Simulation summary

1. single Fe adatom on a free-standing pristine InSe monolayer: r²SCAN+rVV10 (remark: this method missed its lab check; may not be converged) energy at the penetration transition state, referenced to the free atom -1.38 eV, ΔE<sub>TS</sub> for passing through the sheet (ref. bulk Fe) 3.51 eV
2. Al-substituted polar orthorhombic Hf<sub>0.5</sub>Zr<sub>0.5</sub>O<sub>2</sub> with Al on 6.25% of cation sites and 1.56% of the O sites vacant to compensate it, zero stress, one Hf<sub>15</sub>Zr<sub>15</sub>Al<sub>2</sub>O<sub>63</sub> SQS supercell, best unconstrained minimum-energy path found for switching 32 f.u.: HSE06 on r²SCAN+rVV10 geometries calculated band gap (at the transition state) 5.17 eV
3. zinc telluride (ZnTe), Cd-for-Zn substitution (Cd<sub>Zn</sub>), electrically neutral: r²SCAN + T-matrix and Boltzmann transport (remark: this method missed its lab check; a lower structure may have been missed; this charge state may not be the stable one) κ<sub>L</sub> at 300 K with 1 × 10¹⁷ defects/cm³ 18.1 W/m·K, lattice thermal conductivity (LTC) with 1 × 10^18 defects/cm^3 at T = 300 K 18.0 W/m·K, κ<sub>lat</sub>(300 K) at a defect concentration of 1×10¹⁹ cm⁻³ 17.5 W/m·K, lattice thermal conductivity at 300 K for a defect concentration of 1 × 10²⁰ cm⁻³ 14.6 W/m·K, phonon thermal conductivity at 300 K and a defect density of 1 × 10²¹ cm⁻³ 8.19 W/m·K
4. the gas-phase dissociative ionization e⁻ + AlMe(nBu) → Al(nBu) + CH3⁺ + 2 e⁻: B2GP-PLYP-D3(BJ)//ωB97X-D3(BJ) (remark: not checked against measurements) thermochemical onset at 0 K 11.67 eV
5. reaction Mo((CH3)3CN)2Cl2(g) + 3/5 N2O(g) → Mo(s) + 8/5 CH3C(CH3)NH(g) + 8/5 CH3CN(g) + 3/10 O2(g) + 2 HCl(g): optB88-vdW//rev-vdW-DF2 (remark: this method missed its lab check, putting depositions too far uphill) ΔE<sub>rxn</sub> (electronic) 4.09 eV, thermodynamic driving force as ΔG of reaction at 200 °C, each gas at 1 bar 0.73 eV, thermodynamic driving force as ΔG of reaction at 300 °C, each gas at 1 bar 0.11 eV, thermodynamic driving force as ΔG of reaction at 400 °C, each gas at 1 bar -0.50 eV
6. breaking of the Ga-N bond in a cluster model of GaN, Ga(OH)<sub>2</sub>(H<sub>2</sub>O)-NHGa(OH)<sub>2</sub>(H<sub>2</sub>O), on reaction with NH<sub>3</sub> in the aqueous phase, 3 extra explicit H2O, [etchant] = 1 M, incoming ligand coordinates to the metal first: ωB97M-V/SMD//B3LYP-D4 (remark: this method missed its lab check; the change with temperature is unreliable; the metal has fewer neighbors than in many solids, so may react far more easily than its film; the metal may hold too few waters; ωB97M-V's barriers on metals are below measured ones; forms with a further bridge, which can be much lower, were left out) activation free energy at 80 °C (largest rise from the reactants or any earlier minimum) 57.7 kJ mol⁻¹, log₁₀(k<sub>TST</sub>/s⁻¹) per bond (80 °C, [etchant] = 1 M) 4.3
7. layered hexagonal (held flat) AlN with Mg on 25% of the cation sites and Ta on 12.5% of the cation sites, clamped to the wurtzite phase's (0001) plane at -2% biaxial strain, one quasi-random Al30Mg12Ta6N48 cell: DFT-LDA (remark: not checked against measurements) unit-cell edge length a 3.137 Å, unit-cell dimension along the c axis 4.513 Å
8. gas-phase reaction Cd(OEt)2 → Cd(OH)(OEt) + C2H4: ωB97M-V//PBE0-D3(BJ) (remark: not checked against measurements) reaction enthalpy at 298 K 50.8 kJ mol⁻¹, Gibbs energy change on reaction at 298 K and 1 bar 1 kJ mol⁻¹, Gibbs energy change on reaction at 500 K and 1 bar -35 kJ mol⁻¹, Gibbs energy change on reaction at 700 K and 1 bar -71 kJ mol⁻¹